{"compound": "Cd3BeS3Te", "space_group": "R3m", "method": "PET-OMAD-S (machine-learned potential)", "arithmetic mean of the Voigt and Reuss shear moduli [GPa]": 21.08, "isotropic Young's modulus in the Voigt–Reuss–Hill (VRH) scheme [GPa]": 56.53, "elastic stiffness constant C11 [GPa]": 88.20, "elastic stiffness constant C12 [GPa]": 39.89, "elastic stiffness constant C13 [GPa]": 44.12, "elastic stiffness constant C33 [GPa]": 102.9}
{"compound": "Mg₄LaAg", "space_group": "P4/mmm, #123", "method": "MACE-MPA-0 (machine-learned potential)", "arithmetic mean of the Voigt and Reuss shear moduli [GPa]": 18.48, "isotropic Young's modulus in the Voigt–Reuss–Hill (VRH) scheme [GPa]": 48.01, "elastic stiffness constant C11 [GPa]": 49.76, "elastic stiffness constant C12 [GPa]": 30.15, "elastic stiffness constant C13 [GPa]": 36.58, "elastic stiffness constant C33 [GPa]": 55.03}
{"compound": "CsCuAlF6", "space_group": "C2", "method": "PBEsol", "arithmetic mean of the Voigt and Reuss shear moduli [GPa]": 14.73, "isotropic Young's modulus in the Voigt–Reuss–Hill (VRH) scheme [GPa]": 38.96, "highest spin magnetic moment among all atomic sites [μB]": 0.725, "VRH Poisson's ratio": 0.323, "polycrystalline longitudinal sound velocity [km s⁻¹]": 3.889, "polycrystalline transverse sound velocity [km s⁻¹]": 1.990}
{"compound": "NbMoSi₄", "space_group": "P4/mmm, #123", "method": "SevenNet-0 (machine-learned potential)", "arithmetic mean of the Voigt and Reuss shear moduli [GPa]": 57.74, "isotropic Young's modulus in the Voigt–Reuss–Hill (VRH) scheme [GPa]": 156.9, "elastic stiffness constant C11 [GPa]": 256.4, "elastic stiffness constant C12 [GPa]": 145.2, "elastic stiffness constant C13 [GPa]": 122.9, "elastic stiffness constant C33 [GPa]": 382.3}
{"compound": "InGa₃VSb₅", "space_group": "R3m, #160", "method": "PET-OMat-S (machine-learned potential)", "arithmetic mean of the Voigt and Reuss shear moduli [GPa]": 16.80, "isotropic Young's modulus in the Voigt–Reuss–Hill (VRH) scheme [GPa]": 44.55, "elastic stiffness constant C11 [GPa]": 69.06, "elastic stiffness constant C12 [GPa]": 28.89, "elastic stiffness constant C13 [GPa]": 29.06, "elastic stiffness constant C33 [GPa]": 72.14}
{"compound": "ordered ZrPtGe₀.₅Si₀.₅", "space_group": "R3m, #160", "method": "SevenNet-0 (machine-learned potential)", "arithmetic mean of the Voigt and Reuss shear moduli [GPa]": 20.29, "isotropic Young's modulus in the Voigt–Reuss–Hill (VRH) scheme [GPa]": 58.14, "elastic stiffness constant C11 [GPa]": 171.0, "elastic stiffness constant C12 [GPa]": 131.2, "elastic stiffness constant C13 [GPa]": 129.9, "elastic stiffness constant C33 [GPa]": 172.3}
{"compound": "LiMgHgSb", "space_group": "F4̄3m, #216", "method": "PET-OMat-S (machine-learned potential)", "arithmetic mean of the Voigt and Reuss shear moduli [GPa]": 15.25, "isotropic Young's modulus in the Voigt–Reuss–Hill (VRH) scheme [GPa]": 40.83, "elastic stiffness constant C11 [GPa]": 77.90, "elastic stiffness constant C12 [GPa]": 24.40, "elastic stiffness constant C44 [GPa]": 10.27, "VRH Poisson's ratio": 0.339}
{"compound": "Sc₃Pd₂Ga₃Si", "space_group": "P6̄2m, #189", "method": "PET-OMAD-S (machine-learned potential)", "arithmetic mean of the Voigt and Reuss shear moduli [GPa]": 47.92, "isotropic Young's modulus in the Voigt–Reuss–Hill (VRH) scheme [GPa]": 124.6, "elastic stiffness constant C11 [GPa]": 182.3, "elastic stiffness constant C12 [GPa]": 65.69, "elastic stiffness constant C13 [GPa]": 81.67, "elastic stiffness constant C33 [GPa]": 124.4}